Simulation summary

| Compound | Space group | System | Functional | Result |
|---|---|---|---|---|
| Ag4 Bi2 O5 | Pnna, No. 52 | - | r²SCAN | bulk elastic modulus 42 GPa |
| Nd4ZnSe3 | I4/mmm | element: Zn | r2SCAN, harmonic | r2SCAN rms vibrational amplitude of Zn per Cartesian direction at 298 K 0.094 Å |
| Ge1 Hf1 O5 Sr1 | C2/c, No. 15 | - | r²SCAN | formation energy -3.02 eV per atom |
| Ca2Ga2SeS4 | P-3m1 | temperature: 300, mass of: Ga, mass: 114.8 | Boltzmann equation in r2SCAN+rVV10, with Ga's mass set to 114.8 | κ_l,avg (300 K, BTE, r2SCAN, mass of one element modified) 7.14 W/(m·K); largest principal value of the r2SCAN BTE lattice thermal conductivity tensor at 300 K with the mass of one element artificially altered 9.97 W/(m·K); lowest directional κ_L at 300 K (r2SCAN, phonon BTE, mass of one element altered) 1.48 W/(m·K); κ_L,max/κ_L,min at 300 K (r²SCAN, BTE, mass of one element modified) 6.73; isotopically pure average lattice thermal conductivity at 300 K (r2SCAN, BTE, one element's mass changed) 7.32 W/(m·K); mean relative phonon linewidth at 300 K (BTE, r2SCAN, one element's mass changed) 1.39 % |
| Ag2 Cd1 S3 Si1 Te1 | Cm, No. 8 | - | r2SCAN+rVV10 | cell volume per atom 23.7 Å^3/atom |
| TiGeO4 | Cmmm | - | r2SCANh | static k value 48.0 |
| Ba1 Bi1 La1 O6 Sr1 | P-1, No. 2 | - | HSE | theoretical energy band gap 3.68 eV |
| In5 O12 Y3 | Ia-3d, No. 230 | - | G0W0 from r2SCAN (with r2SCAN's spin-orbit coupling added) | theoretical spin-orbit-corrected G0W0 minimum direct gap 3.89 eV; theoretical E_g,dir − E_g (G0W0+SOC) 0.00 eV |